First-principles data

SiO$_2$/Si(111), Si dangling bond (backed by three Si, a centre of the Pb family) near the interface, 1.1 angstroms inside the silicon from interface 1; HSE (remark: one site in one model); integrated spin density in charge state +1: 0.00 μ_B; minimum bond length at the Si atom (Si–Si bond), charge state +1: 2.307 Å; IAO partial charge on Si (charge state +1): 0.27 e
N on O's site with added H near the interface of amorphous Al2O3 on amorphous InGaZnO4, 2.5 Å into the amorphous InGaZnO4 from interface 1; HSE (remark: one site in one model; the passivant doesn't stay bonded at the defect; its depth differs with its charge); integrated spin density in charge state +3: 1 μ_B; max. Hirshfeld spin per atom (N, q = +3): 0.64 μ_B
O vacancy with added F near the interface of SiO2 on the polar faces of 4H-SiC, 0.9 Å into a-SiO$_2$ from interface 1 (a-SiO$_2$ on Si-face (0001) 4H-SiC); HSE (remark: one site in one model; the passivant doesn't stay bonded at the defect); integrated spin density in charge state -1: 0.00 μ_B; d$_{min}$ of the F atom (bond to Si, q = -1): 1.753 Å; IAO partial charge on F (charge state -1): -0.56 e
V_O with added N near the a-SiO$_2$/a-InGaZnO$_4$ interface (model 2), within non-crystalline InGaZnO$_4$, 6.6 Å from interface no. 1; HSE (remark: one site in one model); integrated spin density in charge state +1: 0.00 μ_B; d$_{min}$ of the N atom (bond to O, q = +1): 1.459 Å; IAO partial charge on N (charge state +1): -0.52 e